{"formula": "rocksalt ClRb (001)", "case": "13.1 Å film", "xc": "DFT (PBEsol)", "remark": "doubtful", "average nearest-neighbor distance ⟨dNN⟩ [Å]": 3.247}
{"formula": "CoRh (110)", "sg": "P4/mmm", "case": "3.8 Å film", "xc": "DFT (PBE)", "remark": "doubtful", "average nearest-neighbor distance ⟨dNN⟩ [Å]": 2.413, "slab thickness d between the centres of the outermost atoms [Å]": 1.814, "minimum interatomic distance [Å]": 2.319}
{"formula": "MoSi6W2 (001)", "sg": "C222", "case": "13.2 Å film", "xc": "DFT (PBEsol)", "average nearest-neighbor distance ⟨dNN⟩ [Å]": 2.502, "slab thickness d between the centres of the outermost atoms [Å]": 11.11, "minimum interatomic distance [Å]": 2.432}
{"formula": "AuPS4 (100)", "sg": "I-4", "case": "13.1 Å film", "xc": "DFT (PBE)", "average nearest-neighbor distance ⟨dNN⟩ [Å]": 2.121, "slab thickness d between the centres of the outermost atoms [Å]": 11.96, "minimum interatomic distance [Å]": 2.061}
{"formula": "TaMoN2", "sg": "P-3m1", "case": "(10-10) surface, 9.9 Å film", "xc": "DFT (PBEsol)", "average nearest-neighbor distance ⟨dNN⟩ [Å]": 2.129, "slab thickness d between the centres of the outermost atoms [Å]": 8.717, "minimum interatomic distance [Å]": 2.089}
{"formula": "AsO6PbSb (11-20)", "sg": "P312", "case": "7.8 Å film", "xc": "DFT (r2SCAN)", "average nearest-neighbor distance ⟨dNN⟩ [Å]": 1.889, "slab thickness d between the centres of the outermost atoms [Å]": 7.516, "minimum interatomic distance [Å]": 1.691}
{"formula": "Ba2LaNbO6 (010)", "sg": "C2/m", "case": "6.1 Å film", "xc": "DFT (PBE)", "average nearest-neighbor distance ⟨dNN⟩ [Å]": 2.146, "slab thickness d between the centres of the outermost atoms [Å]": 4.992, "minimum interatomic distance [Å]": 1.842}
{"formula": "HfPtS2Te2", "sg": "Pm", "case": "sheet, 1 layer", "xc": "rev-vdW-DF2", "average nearest-neighbor distance ⟨dNN⟩ [Å]": 2.539, "height difference Δz between the highest and lowest atoms [Å]": 3.463, "length of lattice vector a [Å]": 3.723, "lattice parameter b [Å]": 6.214}
{"formula": "BaMg2", "case": "(10-10) film, about 11 Å thick, with In for the outermost Mg", "xc": "DFT (PBEsol)", "average nearest-neighbor distance ⟨dNN⟩ [Å]": 3.305, "height difference Δz between the highest and lowest atoms [Å]": 9.536, "distance from a substituent to the closest unsubstituted atom of the slab [Å]": 3.045}
{"formula": "AlB2", "case": "(10-11) film, about 12 Å thick, with Mg for the outermost Al", "xc": "DFT (PBEsol)", "average nearest-neighbor distance ⟨dNN⟩ [Å]": 1.897, "height difference Δz between the highest and lowest atoms [Å]": 11.01, "distance from a substituent to the closest unsubstituted atom of the slab [Å]": 2.328}
{"formula": "ordered W0.5Mo0.5Se1.5Te0.5", "sg": "P2/m", "case": "sheet, 1 layer", "xc": "PBE+D3(BJ)", "average nearest-neighbor distance ⟨dNN⟩ [Å]": 2.563, "height difference Δz between the highest and lowest atoms [Å]": 3.571, "length of lattice vector a [Å]": 3.343, "lattice parameter b [Å]": 5.772}
{"formula": "WP2", "sg": "Cmc21", "case": "(010) surface, 5.6 Å film", "xc": "DFT (PBEsol)", "average nearest-neighbor distance ⟨dNN⟩ [Å]": 2.299, "slab thickness d between the centres of the outermost atoms [Å]": 4.578, "minimum interatomic distance [Å]": 2.220}